elementary step Ru(acac)2(CO)$_2$* → Ru(acac)2(CO)* + CO* on Ru(0001) with 23.9 B nm⁻² preadsorbed, 1.59 nm² cell, acac: acetylacetonate by RPBE//rev-vdW-DF2 (remark: the barrier may be too high, as the path starts above the reactants' lowest state; the saddle has no imaginary mode on a rigid slab; the surface itself rearranges; the search may have missed a lower arrangement of the layer) → E$_{TS}$ relative to the gas-phase reactant 1.26 eV, change in transition-state energy from the clean surface, with both energies relative to the gas 0.70 eV
transfer of a (CH$_3$)$_3$CN ligand from adsorbed Mo((CH$_3$)$_3$CN)2(N(CH$_3$)$_2$)2 to the Mo(110) surface, giving Mo((CH$_3$)$_3$CN)(N(CH$_3$)$_2$)2* + (CH$_3$)$_3$CN*, with 11.4 Si atoms per nm² already adsorbed, in-plane cell area 1.75 nm² by RPBE//rev-vdW-DF2 (remark: the surface itself rearranges) → E$_{TS}$ relative to the gas-phase reactant 1.95 eV, change in transition-state energy from the clean surface, with both energies relative to the gas 2.17 eV
*CH$_3$CH$_2$I → *C$_2$H$_5$ + *I on CH$_2$CHCH$_2$*-precovered Ir(111), 2.9 CH$_2$CHCH$_2$* nm⁻², in-plane cell area 1.03 nm² by optB88-vdW//rev-vdW-DF2 (remark: the same calculation in rev-vdW-DF2 missed its lab check on clean surfaces' barriers; the program warned about an electronic state; the layer rearranges into a higher form than its reference, and a lower one may exist; any barrier to entering the layer is left out) → E$_{TS}$ relative to the gas-phase reactant -0.19 eV